Calculated properties

Task: estimate the r²SCAN+D4 result for the (331) surface of zinc-blende GaBi (space group F-43m).
Answer: specific surface energy 0.61 J m-2

Task: estimate the DFT (r2SCAN) result for the (103) surface of TiTa2C3 (space group Immm).
Answer: specific surface energy 1.79 J m-2

Task: estimate the DFT (r2SCAN) result for a (113)-oriented tetragonal GaSr2LiAs2F2 surface (space group P-4m2, tetragonal) (remark: may be polar).
Answer: specific surface energy 0.79 J m-2

Task: estimate the DFT (r2SCAN) result for a (001)-oriented orthorhombic AuCa2N surface (space group Cmcm, orthorhombic).
Answer: specific surface energy 0.67 J m-2